First-principles data

crystal, symmetry, case, theory, remark, result
the gas-phase dissociative ionization e⁻ + RuO2I2 → RuOI2 + O⁺ + 2 e⁻, -, -, ωB97M-V//ωB97X-D3(BJ), not checked against measurements; a ground state's spin is unsure, "E_th (thermochemical, 0 K) 17.60 eV"
"gaseous N,N'-diisopropyl-N'',N''-dimethylguanidine (Hguan)", -, "C atom (bonded to 3 H and C; C-C 1.52 Å; one of 2 alike), isolated gas-phase molecule", HSE06 ΔSCF on r2SCAN+rVV10 geometries, -, C 1s core-electron binding energy (CEBE) relative to vacuum after calibration to a single measured line 289.91 eV; XPS chemical shift of C 1s vs. C bonded to 4 H in CH4(g) -0.93 eV
cubic Cu, Fm-3m, "A-type step on the (111) surface, unreconstructed monolayer-high step modeled by a (112) vicinal slab with 5.8 Å terraces, at the Cu site having 9 neighbors within a radius of 3.03 Å", GGA-PBEsol, -, atomic shift from the bulk-truncated position perpendicular to the vicinal plane (positive toward the vacuum) -0.03 Å; mean signed deviation of bond lengths from their bulk values -0.9 %; mean energy of the filled d states (E_F set to zero) -2.58 eV
CHCCHCC adsorbate on the Al/Rh-terminated RhAl(110) facet, -, -, rev-vdW-DF2, this method missed its lab check, formation energy ΔE_f with respect to gaseous CH4 and H2 7.48 eV
substrate-free film comprising 5 (111) cation planes of the cubic ZrO2 crystal (P-43m), -, "uncovered surfaces, symmetry kept fixed", LDA on r2SCAN+rVV10 geometries, not checked against measurements, "polymorph energy of the bulk from which the slab was cut, measured from the monoclinic (P21/c) bulk 65.1 meV per cation"
non-crystalline InGaZnO4 carrying 6.9 OH per nm² of surface, -, "surface Ga atom (bonded to 3 O, and to N of the adsorbate; 1.0 Å below the adsorbate-free surface's top heavy atom) beside reacted Zr(NMe2)4 (turned into C8H25N4Zr (with H from the slab, on Ga and O)), surface concentration Γ = 0.86 nm⁻²", HSE06 ΔSCF on r2SCAN+rVV10 geometries, "its lab check passed, but had no case like this; one small patch, and a learned potential made the glass; the surface is metastable, as it has a lower form; its calibration, in a metal, may not carry over; other products may be lower", "Ga 2p3/2 binding energy (referenced to the vacuum level of the adsorbate-free surface, calibrated to one measured line) 1122.05 eV"
hexagonal MoP, P-6m2, "substrate-free layer, 0.8 nm thick, parallel to the (0001) plane, thickness 5 atomic layers, two Mo-terminated surfaces, plus an ordered top-side N adlayer, areal density 5.5 at./nm², T = 300 K, I ∥ [11-20]", RPBE on rescaled r2SCAN geometries, not checked against measurements, ballistic conductance per unit width for a Fermi level shift of -0.2 eV 5.43 G₀/nm; ballistic conductance per unit width for a Fermi level shift of -0.1 eV 4.72 G₀/nm; ballistic conductance per unit width for a Fermi level shift of +0.1 eV 3.99 G₀/nm; ballistic conductance per unit width for a Fermi level shift of +0.2 eV 4.17 G₀/nm
cubic Au, Fm-3m, "interstitial boron at an intrinsic stacking fault on the (111) plane, with respect to its lowest-energy site in the bulk", RPBE on rescaled r2SCAN geometries (VASP), not checked against measurements, E_site at d = 0.0 Å from the fault center (next to 6 Au) -0.278 eV
gaseous SnMe(NH2)2⁻, -, "singlet, anion of: diamido(methyl)tin", ωB97X-D3(BJ), -, interatomic distance d(Sn-C) 2.212 Å; centre-to-ligand Sn–N distance 2.143 Å; angle C-Sn-N 91 deg; angle between two Sn–N bonds 101 deg
wurtzite-structure Al0.67Sc0.33N containing 2.08 at.% zinc and 2.08 at.% silicon relative to total cations, -, "zero external stress, random alloy modelled by one Al30Sc16SiZnN48 SQS, no domain walls", DFT-LDA, not checked against measurements, "piezoelectric coefficient e33 2.87 C m⁻²; piezoelectric coefficient e31 -0.80 C m⁻²; piezoelectric coefficient e15 -0.27 C m⁻²; clamped-film piezoelectric coefficient e31,f -2.94 C m⁻²"
an O vacancy with added H near the interface of amorphous SiO2 on amorphous InGaZnO4 (model 2), -, 0.4 Å into the amorphous SiO2 from interface 1, TASK, one site in one model; the passivant doesn't stay bonded at the defect; includes a wider rearrangement of the stack; an unsure charge correction; its depth differs with its charge; the same calculation in HSE06 missed its lab check, defect level (+3/+1) above E_V of a-InGaZnO4 1.07 eV
(0001)-oriented α-Al2O3 with a hydroxylated surface (15.3 bridging OH sites/nm²), -, "band of the O-H stretch of OH bonded to two Al (the lower in wavenumber of 2 such; one mode per cell) at the reacting site before the step O-H* + SiH2Cl2 → O-SiH2Cl* + HCl, in-plane cell area of 1.4 nm²", rev-vdW-DF2, not checked against measurements, IR band intensity per simulation cell (electric field along the surface normal) 6.3 km/mol
"t-Hf0.5Zr0.5O2 (101) slab in vacuum (P42/nmc, 5 cation layers)", -, "hkl relative to a 3.6 Å × 3.6 Å × 5.2 Å cell, alternating Hf and Zr cation planes, each surface covered with 1 HF per 45 Å² cell", r2SCAN+rVV10, not checked against measurements, "surface energy γ (mean of both faces, relative to the crystal and free HF at 0 K) 0.6 J m⁻²; formation energy relative to monoclinic P21/c bulk and gas-phase HF at 0 K 277.1 meV per cation; polymorph energy of the bulk from which the slab was cut, measured from the monoclinic (P21/c) bulk 94.9 meV per cation; energy of adsorption on the initially bare film, per HF (negative when energetically favoured) -2.419 eV"
the gas-phase reaction SnH(NMe2)3 → Sn(NMe2)3 + H, -, -, ωB97M(2)//PBE0-D3(BJ), -, "bond dissociation enthalpy, ΔH_298 286.5 kJ/mol"
methylated amorphous SiO2 with 2.8 Si-CH3/nm² and 1.4 OH/nm² (model of SiOCH), -, "reaction O-H* + Ru(EtCp)(dmpd) → O-Ru(dmpd)* + EtCpH (Ru(EtCp)(dmpd) = (2,4-dimethylpentadienyl)(ethylcyclopentadienyl)ruthenium), A = 1.45 nm² per cell", r2SCAN+rVV10, one patch of a glass that a learned potential made; the slab may have a lower form, final-state (FS) bond length of the new Ru–O bond 1.96 Å
non-crystalline HfO2 with 6.7 surface OH groups per square nanometer, -, "(cyclopentadienyl)tris(dimethylamido)hafnium adsorbed on a full inhibitor layer of 3-hexyne (bound by hexyne + H* → C6H11*; 2.5 per nm²), 1.19 nm² supercell, gas pressure 10 Pa", transition-state theory on r2SCAN+rVV10, not checked against measurements; one patch of a glass that a learned potential made; with estimated vibrations, "base-10 logarithm of the equilibrium fractional coverage of the intact adsorbate at 250 °C, without reactions -8.7"
"polar orthorhombic (Pca21) HfO2 with Al on 12.5% of the cation sites, Ge on 6.25% of the cation sites and compensating vacancies on 3.12% of the O sites", -, "stress-free, one quasi-random Hf26Al4Ge2O62 cell, single domain, axis 1 the long one and 3 along the polarization as counted from fluorite", DFT-LDA, not checked against measurements; the polar phase is strongly distorted, stiffness tensor element c11 301 GPa; stiffness tensor element c22 383 GPa; stiffness tensor element c33 390 GPa; stiffness tensor element c23 146 GPa; stiffness tensor element c13 114 GPa; stiffness tensor element c12 137 GPa
orthorhombic ZrSi2, Cmcm, "vacancies created by randomly removing Si atoms, Si-site fraction 4%, overall site fraction 2.9/100", GGA-PBEsol, -, closest Zr···Zr contact 3.46 Å; minimum Zr–Si nearest-neighbor distance 2.65 Å; closest Si···Si contact 2.36 Å
gas-phase reaction S(NEt2)2 → SH(NEt2) + EtN=CHMe, -, -, transition-state theory on r2SCAN-D4//PBE0-D3(BJ), not checked against measurements, log10[k∞(200 °C)/s⁻¹] -5.8; log10[k∞(300 °C)/s⁻¹] -2.5; log10[k∞(400 °C)/s⁻¹] -0.1
non-defect Hf-O bond near the interface of a-InGaZn4O7 covered by a-HfO2, -, "0.9 Å into the amorphous HfO2 from interface 1, total charge 0, reaction: Hf-O + H2 → Hf-H + H-O", HSE06 + transition-state theory with a kT/h prefactor, one path at one site in one model; not checked against measurements, decadic logarithm of the ZPVE-corrected rate constant of the reverse reaction in s⁻¹ at 125 °C 2.2; decadic logarithm of the ZPVE-corrected rate constant of the reverse reaction in s⁻¹ at 400 °C 6.8
cubic TaN, Fm-3m, "O randomly substituted for N, N-site fraction 12%, overall site fraction 5.8/100", r2SCAN on PBEsol geometries, "the perfect host distorts too; many defects may have changed form on relaxing; a cell changed shape, which a film might not allow; not fully relaxed", Fermi-level DOS per atom 0.28 states/(eV atom)
Ir in place of one Mo atom 5.0 Å below the Si-terminated tetragonal MoSi2(112) surface, -, -, rev-vdW-DF2, -, Δz of Ir from the topmost clean-surface atoms (positive outward) -5.03 Å; Δr(Ir) relative to the lattice site 0.01 Å; Ir–Si nearest-neighbour distance 2.61 Å; Ir–Mo nearest-neighbour distance 3.15 Å; atoms-in-molecules (AIM) charge of iridium -1.17 e; largest shift in a host atom's position 0.21 Å
the gas-phase dissociative ionization e⁻ + VMe4 → VMe3⁺ (rearranged) + CH3 + 2 e⁻, -, -, PBE0-D3(BJ)//ωB97X-D3(BJ), not checked against measurements, "E_th (thermochemical, 0 K) 8.66 eV"
an isolated pair of neutral F and Hf atoms, -, "lowest electronic state found, relative to the separate atoms", scalar-relativistic Hartree-Fock, not checked against measurements, interatomic potential at 0.2 Å 10144.7 eV; interatomic potential at 0.25 Å 6203.6 eV; interatomic potential at 0.3 Å 4016.9 eV; interatomic potential at 0.35 Å 2670.0 eV; interatomic potential at 0.4 Å 1831.3 eV; interatomic potential at 0.45 Å 1297.1 eV